First-principles data

PBEsol predicts that Ba2BrClO2Zn (space group I4mm, tetragonal) has a bulk modulus B of 46 GPa. SevenNet-l3i5 (machine-learned potential) gives CaO2SSn (space group P4mm, tetragonal) a bulk modulus B of 77 GPa. rVV10 gives GeSe6Sn2 (space group R-3, rhombohedral) a bulk modulus B of 35 GPa. EAM (force field) gives MoTaTiW (space group Cmm2, orthorhombic) a bulk modulus B of 201 GPa. r2SCAN gives Gd3KNa2S6 (space group C2/m, monoclinic) a bulk modulus B of 46 GPa. PBEsol gives CdSe5Sn4 (space group I4/m, tetragonal) a bulk modulus B of 56 GPa. PET-OMat-S (machine-learned potential) predicts that NiTiZr2 (space group P4/mmm, tetragonal) has a bulk modulus B of 112 GPa. MACE-MPA-0 (machine-learned potential) gives Ni2Fe3 (space group Immm) a bulk modulus B of 157 GPa. Measurements on Fe0.60Ni0.40 (alloy, Fm-3m) find a bulk modulus of 129 GPa (paramagnetic-state modulus). EAM (force field) gives MgTiZr2 (space group P4/mmm, tetragonal) a bulk modulus B of 102 GPa. PBEsol gives La5YAu4Ag2 (space group I4mm) a bulk modulus B of 71 GPa. PBEsol predicts that MoNi3 (space group Pmmm, orthorhombic) has a bulk modulus B of 249 GPa. PBEsol gives As6GaIn5 (space group P31m, trigonal) a bulk modulus B of 57 GPa. MACE-MPA-0 (machine-learned potential) gives C6CrNb2TaV2 (space group C2, monoclinic) (remark: not the ground state) a bulk modulus B of 284 GPa. PBEsol predicts that Al3In4P4Sb3 (space group R3m, rhombohedral) has a bulk modulus B of 59 GPa. PBEsol predicts that CaSn2Te3 (space group P-3m1, trigonal) has a bulk modulus B of 45 GPa. PET-OMat-S (machine-learned potential) gives GaGeRu (space group F-43m, cubic) a bulk modulus B of 118 GPa.